First-principles data

diamond cubic Si (space group Fd-3m), interstitial H next to interstitial N, charge 0, C1 symmetry, local vibrational mode: the highest of 4, mainly a stretch of N-H
functional: HSE06 at r2SCAN's lattice
remark: the structure may be metastable in r2SCAN
harmonic wavenumber (64-site cell, one k-point): 3444 cm-1